DFT results

compound; symmetry; case; theory; remark; result
Hf₆TiC₄N₃; R3m, #160; -; r²SCAN; -; "cell parameter a 3.226 angstrom; cell length c 55.08 angstrom"
CaIr₂Sn₂; P4/nmm, #129; neutral vacancy on the iridium sublattice (4-fold site), 30 atoms per supercell, pure elements as reference; HSE06; doubtful: it includes the strain energy of another functional's geometry; E_form 0.89 eV
LaRuIn₄; -; slab cut parallel to the (001) plane, roughly 15 angstroms thick, using the ordered phase's crystallographic axes, outermost indium atoms replaced by aluminum; GGA-PBEsol; -; "average distance from each atom to its closest neighbor 2.783 angstrom; separation of the outermost nuclei along the surface normal 12.60 angstrom; substituent–host NN distance in the slab 2.675 angstrom"
Hf₄MoPd; P4/mmm, #123; tantalum-on-hafnium substitution (next to 9 Hf, 1 Mo and 4 Pd), 1 in every 16 substituted; GGA-PBEsol; -; ΔE_sub 0.50 eV
Ru₂PtNiAl₄; P4/mmm, #123; cobalt-on-nickel substitution, 1 in every 4 substituted; PBEsol+DMFT; -; "long-time d-shell moment in the paramagnet (maximum over sites) 0.304 μ_B; maximum instantaneous local moment of a d shell 1.376 μ_B"
scheelite-type BaWO4; I41/a; (001) surface, 12.5 Å film; r²SCAN; -; "average distance from each atom to its closest neighbor 1.948 angstrom; slab thickness between the outermost nuclei 11.28 angstrom; min. internuclear distance 1.776 angstrom"
FeIr4Zn; P4/mmm; -; MACE-MPA-0 (machine-learned potential); not the ground state; "Hill shear modulus 114.4 GPa; Young's modulus (Voigt–Reuss–Hill average) 296.5 GPa; elastic tensor component C11 496.2 GPa; elastic tensor component C12 102.4 GPa; elastic tensor component C13 177.1 GPa; elastic tensor component C33 298.9 GPa"
RhPd₄Ni₄; -; slab cut parallel to the (100) plane, roughly 8 angstroms thick, using the ordered phase's crystallographic axes, outermost nickel atoms replaced by gold; BEEF-vdW; -; computed band gap E_g 0.00 eV
Zr₂Ti₃N₅ (010) surface; Immm, #71; slab thickness = 8.8 Å; HISS; -; D(E) averaged from about 0.2 eV below to about 0.2 eV above E_F 0.449 states/eV per atom
In₃SeF₇; P3m1, #156; 2D slab, 1-layer; r²SCAN+D3(BJ); doubtful; CBM depth below vacuum 4.26 eV
OsO2Cl2; -; sheet; GGA-PBEsol; -; "cell parameter a 3.694 angstrom; separation of the outermost nuclei along the surface normal 4.627 angstrom"
Mo2Se3Te; Pm; neutral Se vacancy (site 1 of 3), 24-atom cell, from the pure elements; r²SCAN; doubtful: it includes the strain energy of another functional's geometry; E_form 3.12 eV
K2NaCdF6; I4/m; Hg substituting for Cd, 1 in 4; LDA; -; D(E) averaged from about 0.4 eV below to about 0.4 eV above E_F 0.546 states/eV per atom
HfNb2Cr2N5; R3m; Mo substituting for Cr (site 1 of 2), 1 in 8; PBEsol+DMFT; -; "long-time d-shell moment in the paramagnet (maximum over sites) 2.559 μ_B; maximum instantaneous local moment of a d shell 2.849 μ_B"
Sn7C; P-43m; -; HSE06; -; D(E) averaged from about 0.4 eV below to about 0.4 eV above E_F 0.245 states/eV per atom
TaMnPt2; P4/mmm; Hf substituting for Ta, 1 in 8; TM; doubtful: it includes the strain energy of another functional's geometry; ΔE_sub -1.04 eV
Hf3MnN; Cmcm; (110) surface, 6.2 Å film; r²SCAN; doubtful; work function Φ 3.41 eV
WRu₂Ga; P4/mmm, #123; -; HSE06; -; computed band gap E_g 0.00 eV
ferroelectric LiNbO₃; R3c, #161; potassium-on-niobium substitution, x_K = 12.5%; HSE06; -; "computed energy of the lowest unoccupied state relative to the highest occupied state 0.000 eV; net spin magnetization integrated over the cell 4 μ_B; maximum atom-resolved spin moment 0.764 μ_B"
Mg₄La₅Ag; P4/mmm, #123; indium-on-silver substitution, 1 in every 4 substituted; GGA-PBEsol; -; ΔE_sub -0.49 eV
Cr₃N; P6₃22, #182; -; LDA; -; D(E) averaged from about 0.2 eV below to about 0.2 eV above E_F 0.968 states/eV per atom
TaCrAlC (101̄0) surface; P6₃mc, #186; slab thickness = 7.7 Å; r²SCAN; doubtful: differences from other cells or methods may come from unequal k-meshes, smearings or other settings; maximum atom-resolved spin moment 2.732 μ_B
Ti2RuSi2; P4/mbm; (100) surface, 12.3 Å film; PET-MAD-S 1.6 (machine-learned potential); -; γ_surf 2.50 J/m²
InGa₃Se₃S; R3m, #160; neutral gallium antisite on the selenium site (site 1 of 3), 32 atoms per supercell, pure elements as reference; r²SCAN+rVV10; -; E_form 3.18 eV
LiZrNiIn; F4̄3m, #216; copper-on-nickel substitution, 1 in every 8 substituted; r²SCAN; -; "cell parameter a 6.329 angstrom; mean distance between the dopant and its 8 nearest neighbours 2.767 angstrom; relative change in mean atomic volume 0.732 %"
ScHf₂Zr₃N₆ (010) surface; C2/m, #12; slab thickness = 9.6 Å; GGA-PBEsol; -; D(E) averaged from about 0.2 eV below to about 0.2 eV above E_F 0.379 states/eV per atom
Cd2CuP2O8; P-1; (001) surface, 6.5 Å film; rVV10+U+SOC; -; CBM depth below vacuum 5.06 eV
Ca₂SeTe; P4/mmm, #123; arsenic-on-selenium substitution, x_As = 10%; r²SCAN; -; net spin magnetization integrated over the cell 1 μ_B
L1₂-ordered Pt₃Ag; -; tin-on-silver substitution, 1 in every 8 substituted; GGA-PBEsol; -; ΔE_sub -1.47 eV
Ta₄CoAl; P4/mcc, #124; neutral vacancy on the tantalum sublattice, 24-atom supercell; r²SCAN; -; maximum host-atom displacement 0.411 angstrom
TaNb2MoGe8; Pm; -; r²SCAN; -; D(E) averaged from about 0.4 eV below to about 0.4 eV above E_F 0.436 states/eV per atom
LaAuO; P4/nmm, #129; -; LDA; doubtful: it includes the strain energy of another functional's geometry; E_form -2.32 eV/atom